## AlPtIrLi (F4̄3m), pair: Ir Pt
PET-MAD, in a cluster expansion on structures that the potential relaxed and DFT didn't results
share of antisites at 1000 K by a learned potential's cluster expansion: 50 %
ordering energy by a learned potential's cluster expansion: -7 meV per atom